Calculated properties

| Crystal | Space group | Theory | Result |
|---|---|---|---|
| Hf₂PSe₂ | R3̄m, #166 | r²SCAN | ρ (I ∥ a) at 300 K 36 μΩ cm; resistivity parallel to c at 300 K 450 μΩ cm |
| SrPd5 | P6/mmm | r²SCAN | ρ (I ∥ a) at 300 K 23 μΩ cm; resistivity parallel to c at 300 K 17 μΩ cm |
| ThRhGa | P6̄2m, #189 | r²SCAN | ρ (I ∥ a) at 300 K 60 μΩ cm; resistivity parallel to c at 300 K 36 μΩ cm |
| SrNiIn₄ | Cmcm, #63 | r²SCAN | ρ (I ∥ a) at 300 K 11 μΩ cm; b-axis resistivity at 300 K 27 μΩ cm; resistivity parallel to c at 300 K 20 μΩ cm |
| Co6Ge2Si | Amm2 | GGA-PBEsol | ρ (I ∥ a) at 300 K 81 μΩ cm; b-axis resistivity at 300 K 180 μΩ cm; resistivity parallel to c at 300 K 160 μΩ cm |
| LaAu₂Si₂ | I4/mmm, #139 | PBEsol + SOC | ρ (I ∥ a) at 300 K 20 μΩ cm; resistivity parallel to c at 300 K 16 μΩ cm |
| RhCu₈ | I4/mmm, #139 | r²SCAN | ρ (I ∥ a) at 300 K 4.4 μΩ cm; resistivity parallel to c at 300 K 4.7 μΩ cm |
| TbZnSn | P6₃/mmc, #194 | r²SCAN | ρ (I ∥ a) at 300 K 24 μΩ cm; resistivity parallel to c at 300 K 60 μΩ cm |
| Ca₂Ni₆P₅ | I4/mmm, #139 | r²SCAN | ρ (I ∥ a) at 300 K 22 μΩ cm; resistivity parallel to c at 300 K 33 μΩ cm |
| LaAu₂ | P6/mmm, #191 | r²SCAN | ρ (I ∥ a) at 300 K 29 μΩ cm; resistivity parallel to c at 300 K 40 μΩ cm |
| La₃As₂Te | P3̄m1, #164 | PBEsol + SOC | ρ (I ∥ a) at 300 K 20 μΩ cm; resistivity parallel to c at 300 K 44 μΩ cm |
| LuNiAl | P-62m | r²SCAN | ρ (I ∥ a) at 300 K 40 μΩ cm; resistivity parallel to c at 300 K 16 μΩ cm |